DFT results

In4Ga2As5Sb in P2, point defect Zn_In, 1/8 substitution
functional: r2SCAN
lattice constant a: 5.950 Å
unit-cell parameter b: 5.954 Å
c-axis lattice parameter: 9.590 Å
average distance from the dopant site to its 4 nearest neighbors: 2.510 Å
per-atom volume change ΔV/V_0: -2.255 %

CsKZn2As2 in P-3m1, (11-20) surface, 6.3 Å film
functional: HSE06
avg. NN distance r_NN: 2.712 Å
height difference between the highest and lowest nuclei in the film: 5.356 Å
closest atom–atom distance: 2.306 Å

lead cadmium selenide (Pb5CdSe6) in C2/m, (010) face, thickness t = 12.8 Å
functional: HSE06
E_vac − E_VBM: 5.01 eV

potassium strontium tin bromide (K2SrSnBr6) in R3, point defect Te_Br (site 2 of 2), doped with 16.7% tellurium
functional: mBEEF
remark: doubtful
total magnetization of the cell: 0.500 μB
largest atomic spin magnetic moment: 0.215 μB